Within LDA, orthorhombic PtSi in Pnma is found to have a DOS near EF (about ±0.4 eV) of 0.256 states/eV per atom.
Within r²SCAN+rVV10, a Ga_{Au} center in HfAuAg in P4/nmm (sublattice concentration 1/8) is found to have a substitutional energy of 0.67 eV.
Within MVS, the (0 0 1) surface plane of TaPt in Pmma (9.9-Å-thick slab) is found to have a WF of 3.91 eV.
Within GGA-PBEsol, CsRbCdNiF6 in F-43m (remark: not the ground state) is found to have a cell volume per atom of 15.5 Å3/atom.
Within GGA-PBEsol, a B_{i}^× center in Ti2Ni3Cu3 in R32 (32-atom simulation cell, with respect to the elemental phases) is found to have a formation enthalpy of 0.71 eV.
Within r²SCAN, a Si_{Al} center (next to 6 Al, 2 Mo, 2 Rh and 2 W) in WMoRhAl5 in P4/mmm (sublattice concentration 1/20) is found to have a substitutional energy of 0.19 eV.
Within GAM, Cu2ZnSnSeTe3 in Cm (remark: doubtful: it includes the strain energy of another functional's geometry) is found to have an E_f of -0.12 eV per atom.
Within LDA, a V_{Ag}^× center (site 4 of 4) in Ag4Al3 in P1 (28-site supercell) is found to have a DOS near EF (about ±0.4 eV) of 0.317 states/eV per atom.
Within HSE, a Se_{S}^× center (site 3 of 3) in Zn8S5Se3 in Pmm2 (32-atom simulation cell, with respect to the elemental phases) is found to have a formation enthalpy of 0.21 eV.
Within r²SCAN+rVV10, CoPt4Ni in P4/mmm is found to have a magnetic moment per atom of 0.76 μB/atom.
A neutral Hf-on-Cu antisite (13-fold site) in HfTi3Cu2 in P4mm (24-atom cell) was studied in r²SCAN, where its average outward relaxation of the first-neighbor shell around the defect equals 0.048 Å and its maximum change in position of a host atom equals 0.174 Å.
ScZrInGa in P4mm was studied in GGA-PBEsol, where its min. optical phonon freq. at Γ (imag. as negative) equals 95.41 cm⁻¹.
Within GGA-PBEsol, the (1 1 0) surface plane of Sc3Rh in Pnma (7.8-Å-thick slab) is found to have a DOS near EF (about ±0.2 eV) of 1.433 states/eV per atom.
The (1 0 0) surface plane of AgHg2AlSe4 in I-42m (6.0-Å-thick slab) was studied in PBEsol+D3, where its ionisation energy equals 5.77 eV.
Within TM, the (0001) surface plane of Pt7Au2 in P-31m (6.9-Å-thick slab) is found to have a DOS near EF (about ±0.2 eV) of 1.746 states/eV per atom.
A S_{N} center (site 1 of 2) in Ba2CN2BrI in Cm (sublattice concentration 1/8) was studied in HSE, where its calculated largest gap near EF equals 3.438 eV, its calculated E_LUMO − E_HOMO equals 0.924 eV, its total spin moment ms of the cell equals 1 Bohr magnetons and its largest atomic spin magnetic moment equals 0.196 Bohr magnetons.